1. Y3ScAl4 [Im-3m]: WC (remark: doubtful: it includes the strain energy of another functional's geometry) formation energy referenced to the Pm-3m phases of YAl and ScAl 25.30 meV per atom